With the study of a defect (r2SCAN+rVV10, against HSE06's band edges), we obtain for Oᵢ in stannite-type Cu₂ZnSiTe₄ a mid-gap defect formation energy in the most favourable chemical-potential limit of 3.40 eV and a ΔE_f of the interstitial (E_F at mid-gap, μ of the pure element) of -1.18 eV.
With the study of a defect (r2SCAN, against HSE06's band edges), we obtain for Niᵢ in Cu₂CdGeSeS₃ (Cm) a mid-gap defect formation energy in the most favourable chemical-potential limit of 2.05 eV and a ΔE_f of the interstitial (E_F at mid-gap, μ of the pure element) of 1.41 eV.